| crystal | case | theory | Hirshfeld charge on the Bi atom [e] | Hirshfeld charge on each F atom [e] |
|---|---|---|---|---|
| gaseous BiF2⁺ | singlet, cation of: bismuth difluoride | ωB97X-D3(BJ) | 1.36 | -0.18 |